Q: What does HSE give for Ga<sub>2</sub>Ti<sub>6</sub>C (space group No. 123) (under uniaxial strain of +1% in the [001] direction)?
A: The density of states within about 0.2 eV of the Fermi energy is 0.635 states/eV per atom, the strain energy is 0.743 meV/atom and the uniaxial normal stress (compression negative) is 1.644 GPa.

Task: estimate the PBEsol+U+SOC result for IrLuSi<sub>3</sub> (space group No. 107).
Answer: density of states within about 0.2 eV of the Fermi energy 0.260 states/eV per atom

Task: estimate the optB86b-vdW result for NiV<sub>5</sub> (space group No. 10) (+1.5% biaxial strain parallel to (001), zero out-of-plane strain).
Answer: density of states within about 0.2 eV of the Fermi energy 1.305 states/eV per atom

Q: What does N12-SX give for Ag3Al (space group P-6m2)?
A: The density of states within about 0.2 eV of the Fermi energy is 0.146 states/eV per atom.